First-principles data

| Crystal | System | Theory | Mo-O(carboxy) bond length [angstrom] | Mo-N(amino) bond length [angstrom] | Mo–O(oxido) bond length [angstrom] | Smallest Mo–O bond length to a hydroxido ligand [angstrom] | max. molybdenum–hydroxide bond length r(Mo–OH) [angstrom] | Mo–OH₂ distance [angstrom] |
|---|---|---|---|---|---|---|---|---|
| [MoO(C2H4NO2)(OH)2(H2O)] in water | distorted octahedral, doublet, ligand bound by 1 amine N and 1 carboxyl O; ligand, in any protonation state: glycinate | B3LYP-D4/C-PCM with no outer waters | 2.085 | 2.377 | 1.698 | 1.926 | 1.931 | 2.220 |